Simulation summary

Q: What does r²SCAN give for a (11-20) slab of Ti4SiC2S (P-6m2, No. 187) (7.7 Å film)?
A: The mean distance to the nearest neighbour is 2.170 Å, the distance between the film's outermost nuclei is 7.200 Å and the shortest distance between two atoms is 2.019 Å.

Task: estimate the HSEsol result for a thin film exposing the (001) face of SrS (about 15 Å thick, with Pb for the outermost Sr).
Answer: computed smallest direct gap 1.851 eV

Task: estimate the HSE result for a (11-20) slab of CoCu2 (P-6m2, No. 187) (6.2 Å film).
Answer: density of states within about 0.2 eV of the Fermi level 0.284 states/eV per atom, spin polarisation near the Fermi level -25.80 % and largest spin moment on one atom 2.081 μB

Task: estimate the GGA-PBEsol result for substitutional silver on the indium site in WIr2In (P4/mmm, No. 123) (1 in 8).
Answer: substitution energy 0.0 eV

Task: estimate the r²SCAN result for substitutional germanium on the arsenic site in AuAsS4 (P-1, No. 2) (16.7% Ge) (remark: doubtful).
Answer: net spin moment of the cell 0.252 μB and largest spin moment on one atom 0.064 μB

Task: estimate the GGA-PBEsol result for a (110) slab of Pb2SeTe (P2/m, No. 10) (3.8 Å film).
Answer: surface energy 0.5 J/m²

Task: estimate the PET-OMAD-S (machine-learned potential) result for a neutral nitrogen-site vacancy (5-fold site) in Zr5N5O2 (C2/m, No. 12) (36-atom cell, from the pure elements).
Answer: formation energy 3.7 eV

Q: What does optB86b-vdW+U give for U2Cu2As3O (P4/nmm, No. 129)?
A: The density of states within about 0.4 eV of the Fermi level is 0.506 states/eV per atom, the spin polarisation near the Fermi level is 79.66 % and the largest spin moment on one atom is 2.599 μB.